Calculated properties

Compound; Case; Functional; Remark; Reactive adsorption energy from the gas (negative if exothermic) [eV]
HCOOH adsorbed on GaN(0001), with NH2 on three in four of the top Ga atoms and NH3 on the rest; coverage 0.95 per nm², reacted: split into CHO2 (unbound) and H (on N), 1 O-H bond opened; rev-vdW-DF2//r²SCAN+rVV10; "not checked against measurements; the slab has an unscreened polarization field; other products may be lower"; -0.78
Si2Cl6 on the bare AlN(10-10) surface; coverage 1.08 per nm², reacted: split into Si2Cl4 (on Al and N) and 2 × Cl (on Al), 2 Si-Cl bonds opened; ωB97M-V//r²SCAN+rVV10; "not checked against measurements; other products may be lower"; -6.72
SiMe3(NHSiMe3) adsorbed on bare β-Si3N4(0001); coverage 0.67 per nm², reacted: split into Si2C5H16N (on N and Si) and CH3 (on Si), 1 Si-C bond opened; RPBE-D3//r²SCAN+rVV10; "not checked against measurements; the surface is metastable, as it has a lower form; other products may be lower"; -4.78
HBr on the monoclinic ZrO2(-111) facet, hydroxylated with 2.3 terminal and 2.3 bridging OH per nm² and carrying 2.3 H2O per nm²; coverage 0.75 per nm², reacted: split into Br (on Zr) and H (on O), 1 Br-H bond opened; RPBE-D3//r²SCAN+rVV10; "not checked against measurements; other products may be lower"; -1.49
GeH4/wz-ZnO(10-10) (clean); coverage 0.75 per nm², reacted: split into GeH3 (on O) and H (on Zn), 1 Ge-H bond opened; RPBE-D3//r²SCAN+rVV10; "not checked against measurements; other products may be lower"; -0.96
bare Si(111)-(2×2) with adatoms and rest atoms, with adsorbed CO; coverage 0.65 per nm², reacted: its C on 2 Si, inserted into a surface bond, and in the surface 1 Si-Si bond opened; HSE06-D3//r²SCAN+rVV10; "the same calculation in r2SCAN+rVV10 missed its lab check; other products may be lower"; -0.68
GaMe3 adsorbed on fluorinated α-Al2O3(0001), with 5.1 terminal F and 5.1 bridging F per nm²; coverage 0.73 per nm², reacted: split into GaC2H6 (on F) and CH3 (on Al), 1 Ga-C bond opened; ωB97M-V//r²SCAN+rVV10; "not checked against measurements; other products may be lower"; -1.82
WCl5 on the bare (110) surface of rutile TiO2; coverage 0.87 per nm², reacted: split into WCl3 (on O and Ti) and 2 × Cl (on Ti), 2 W-Cl bonds opened; RPBE-D3//r²SCAN+rVV10; "not checked against measurements; depends on the slab's thickness; other products may be lower"; -2.56